Simulation summary

cubic boron monoarsenide, O_i defect, charge-neutral | DFT (PBEsol) (remark: from a small supercell, whose images affect the defect strongly) | shortest O–B interatomic distance 1.39 Å | shortest O–As interatomic distance 1.74 Å | 2nd shortest O-As interatomic distance around O 2.35 Å | d(O–B) for the 2nd–3rd nearest B atoms 2.65 Å